Calculations on interstitial He at the 1/2⟨110⟩ edge dislocation in Ir (Fm-3m) (Burgers vector 1/2⟨110⟩, line along ⟨112⟩, glide plane (111), one defect per 9.4 Å of line) with PBEsol yield a distance from He to its nearest atom (in the bulk) of 1.73 Å and a Löwdin charge of He (in the bulk) of 0.21 e.